Computed values

## La substitution for Hf at the (110) twin boundary in m-HfO2, Hf site at 2.0 Å from the boundary plane, net charge -1, 1 solute/1.15 nm²
r2SCAN results
remark: not checked against measurements; no finite-size charge correction
segregation energy from a substitutional site in bulk HfO2 (negative if bound): -0.86 eV